Calculated properties

r²SCAN+rVV10 run on Ca5Bi3H (space group P63/mcm) finished: basal-plane hole effective mass = 0.18 m₀, effective mass of holes in the c direction = 0.10 m₀
r2SCAN meta-GGA run on monoclinic ScSnF7 (scandium tin fluoride) (space group P2_1/c) finished: b-axis hole effective mass = 40 m₀